Calculated properties

When the (100) surface of Cu2GeS3 [Imm2] (3.7 Å film) is calculated with r²SCAN, the mean nearest-neighbour distance is 2.178 angstrom, the distance between the top and bottom atomic planes of the slab is 2.380 angstrom and the smallest interatomic separation is 2.151 angstrom.
When Bi5Sn2Sr4 [P2/m] is calculated with MS0 (remark: doubtful: it includes the strain energy of another functional's geometry), the ΔHf is -0.64 eV atom⁻¹.
When PdRhHf4 [Cmmm] is calculated with r²SCAN, the ΔHf is -0.58 eV atom⁻¹.
We ran r2SCAN+D3(BJ) on Pd2Nb [I4/mmm] and found that its D(E) averaged from about 0.2 eV below to about 0.2 eV above EF is 0.617 states/eV per atom and its mean carrier speed at the Fermi energy is 3.677 10⁵ m/s.
When the (001) facet of NiMgO3 [Pnma] (film thickness 9.7 Å) is calculated with vdW-DF3-opt1 (remark: doubtful: the gap is so narrow that the bands may be crossed or inverted), the computed electronic band gap is 0.04 eV.
When the (100) facet of AgPSe [Pnma] (film thickness 12.3 Å) is calculated with HSE06 (remark: doubtful: it includes the strain energy of another functional's geometry), the E_surf is 0.15 J/m^2.
When the (100) facet of Ga2Zn4Y [Cmmm] (film thickness 10.1 Å) is calculated with PET-OMAD-S (machine-learned potential), the E_surf is 1.13 J/m^2.
When Mn5NiCo4 [P4/mmm] is calculated with PBEsol+DMFT, the max. long-lived d moment (PM state) is 3.459 μ_B and the max. d-shell μ_inst is 3.634 μ_B.
We ran PET-OMat-S (machine-learned potential) on CuAg3 [R-3m] and found that its lowest optical phonon frequency at Γ (imaginary shown as negative) is 50.33 cm⁻¹.
We ran HSE12s on the (110) facet of pyrite-type PbO2 [Pa-3] (film thickness 3.8 Å) and found that its valence band maximum below the vacuum level is 8.55 eV.
When the (100) facet of Sn2Ru [I4/mcm] (film thickness 9.5 Å) is calculated with HSE06 (remark: doubtful: it includes the strain energy of another functional's geometry), the E_surf is 1.28 J/m^2.
When a Pb substitutional on Na (Pb_Na) (4-fold site) in Ga2Na2O2SSe [Pm] (sublattice concentration 1/8) is calculated with r²SCAN (remark: doubtful: differences from other cells or methods may come from unequal k-meshes, smearings or other settings), the maximum spin magnetic moment on a single atom is 0.274 μ_B.